First-principles data

compound  symmetry  method  absorption of a small sphere in water (400 to 700 nm) [μm²/μm³]  absorption of a small sphere in water (700 to 1350 nm) [μm²/μm³]
Co3Ni  P4/mmm  DFT-r2SCAN  14  3.5
Ni5InTe  P4/mmm  DFT-r2SCAN  24  3.8
LaRhSb  P63/mmc  r2SCAN+rVV10  20  8.2
ScRu2Ga  P4/mmm  DFT-r2SCAN  15  7.4
Cs2AgI  Cmcm  r2SCAN+rVV10  19  6.6
LaNi2Cu  R3m  DFT-r2SCAN  16  5.4
MnPdAu2  I-4m2  DFT-r2SCAN  17  6.6
ordered Hf4.5Ti0.5In  P4/mmm  DFT-r2SCAN  16  3.9
Ba2PdAu  P4/mmm  DFT-r2SCAN  21  9.6
Mg2MnNi3  P63/mmc  DFT-r2SCAN  17  4.8
Hf3Ni2RhGa3  P-62m  DFT-r2SCAN  9.7  4.7
Ta4GeSi  P4/mcc  DFT-r2SCAN  11  5.3
LiPtF6  R-3  DFT-r2SCAN  10  0.13
La2Cu7Al3  P2/m  DFT-r2SCAN  21  4.9
Ta4RhSi  P4/mcc  DFT-r2SCAN  11  4.3
AgAl  P21/m  DFT-r2SCAN  9.1  3.7
TlCrBr3  Pm-3m  r2SCAN+U+rVV10  1.1  19
Y3Mg3PdCu2  P-62m  DFT-r2SCAN  27  6.2
BiMnSe2  R-3m  r2SCAN+rVV10  22  7.9
Y5Bi4Te  Immm  r2SCAN+rVV10  11  4.1
CaPt2ZnAl  I-4m2  DFT-r2SCAN  23  5.6
Sr2Pt4Ga3Sn  P-4m2  DFT-r2SCAN  28  4.8
HfAu9  C2/m  DFT-r2SCAN  17  4.1
BaCa2Pt7B2  R-3m  DFT-r2SCAN  21  3.9